We ran vdW-DF-cx on rock-salt PbSe [Fm-3m] (+1% biaxial strain in the (110) plane, other dimensions held) and found that its ΔE vs. the undeformed cell is 2.233 meV atom⁻¹ and its half-trace of the in-plane stress tensor (compression negative) is 1.173 GPa.
We ran DFT (LDA) on tetragonal barium tantalum oxide BaTaO3 [P4/mmm, tetragonal] and found that its cell volume per atom is 13 A^3/atom.
We ran SOGGA on hexagonal tantalum titanium carbide TaTiC2 [P-6m2, hexagonal] and found that its electronic density of states near the Fermi level (within about 0.4 eV) is 0.311 states/eV per atom.
When monoclinic indium aluminum sulfide InAl2S3 [C2/m, monoclinic] is calculated with MGGAC, the reciprocal of the direction-averaged inverse hole effective mass is 1.520 m_e.
We ran vdW-DF2 on monoclinic Y6SbAs3Se2 [C2, monoclinic] and found that its enthalpy of formation is -1.6 eV per atom.
When tetragonal CdAs2 (cadmium diarsenide) [I4122, tetragonal] is calculated with DFT (r2SCAN), the single-crystal elastic constant C44 is 32.98 GPa and the polycrystalline Poisson's ratio ν (Hill average) is 0.289.
When cubic potassium magnesium zinc fluoride K2MgZnF6 [Fm-3m, cubic] is calculated with DFT (PBEsol) (remark: doubtful), the reciprocal of the direction-averaged inverse hole effective mass is 4.604 m_e.
When hexagonal silver thallium sulfide AgTlS [P-6m2, hexagonal] is calculated with DFT (LDA) (remark: without LO-TO splitting), the maximum zone-center phonon frequency (no LO-TO splitting) is 245 1/cm.
When trigonal magnesium zinc telluride Mg5ZnTe6 [P-31m, trigonal] (+2% uniaxial strain along [0001]) is calculated with PBEsol+SOC, the ΔE vs. the undeformed cell is 2.362 meV atom⁻¹ and the uniaxial stress σ (positive in tension) is 1.441 GPa.
We ran optB88-vdW on hexagonal Cu-In-Bi compound CuInBi [P63mc, hexagonal] and found that its cell volume per atom is 25 A^3/atom.
We ran BEEF-vdW on orthorhombic cesium gold zinc selenide CsAuZnSe2 [Cmme, orthorhombic] and found that its cell volume per atom is 31 A^3/atom.
We ran DFT (PBEsol) on trigonal ordered Mg0.75Hg0.25O [P3m1, trigonal] (remark: doubtful: two programs disagree under PBEsol) and found that its single-crystal elastic constant C44 is -1.98 GPa.
When cubic Hf-Fe-Pd compound HfFe4Pd [F-43m, cubic] is calculated with hybrid DFT (HSE06), the cell volume per atom is 14 A^3/atom.
When tetragonal Zr-Ti-Ni compound Zr2TiNi [P4/mmm, tetragonal] is calculated with DFT (PBEsol), the enthalpy of formation is -0.2 eV per atom.
We ran DFT (r2SCAN) on rhombohedral cesium rubidium indium iodide CsRb2InI6 [R3, rhombohedral] and found that its cell volume per atom is 53 A^3/atom.
We ran MACE-MPA-0 (machine-learned potential) on tetragonal Zr-Cu-Al compound ZrCu6Al [P4/mmm, tetragonal] and found that its single-crystal elastic constant C44 is 70.87 GPa, its polycrystalline Poisson's ratio ν (Hill average) is 0.384, its polycrystalline longitudinal sound velocity is 4.803 km/s, its S-wave velocity of the polycrystalline material is 2.088 km/s and its Debye temperature from elastic constants is 293.0 K.
We ran DFT (r2SCAN) on HfRuRhGa [F-43m] (+3% biaxial strain in the (001) plane) and found that its cell volume per atom is 16 A^3/atom.
When tetragonal Ag-Cu compound Ag3Cu [P4/mmm, tetragonal] is calculated with r2SCAN+rVV10 (remark: doubtful: it includes the strain energy of another functional's geometry), the enthalpy of formation is 0.1 eV per atom.
We ran DFT (PBEsol) on Ga7As6P [I-4m2] and found that its min. optical phonon freq. at Γ (imag. as negative) is 48.16 1/cm.
We ran GAM on tetragonal aluminum hafnium nitride AlHf4N4 [I4/m, tetragonal] (at 4 GPa) and found that its cell volume per atom is 12 A^3/atom.
When ZrO2 [P42/nmc] is calculated with RS-DDH, the calculated E_g^dir is 6.100 eV. In the lab, ZrO2 (tetragonal, P42/nmc) shows a smallest direct gap of 5.87 eV (film, nanostructure, 5 nm layers in Al2O3 nanolaminate, Al2O3 absorption subtracted, optical transmission and reflection).
We ran hybrid DFT (HSE06) on orthorhombic rubidium potassium gallium fluoride RbKGaF5 [Pmmm, orthorhombic] and found that its calculated E_g is 8.0 eV.
When tetragonal BeAgAuSiS4 [I-4, tetragonal] is calculated with PET-OMat-S (machine-learned potential), the cell volume per atom is 19 A^3/atom.
We ran DFT (PBEsol) on rhombohedral ordered Cu3Te1.5Se0.5 [R3, rhombohedral] and found that its enthalpy of formation is 0.0 eV per atom.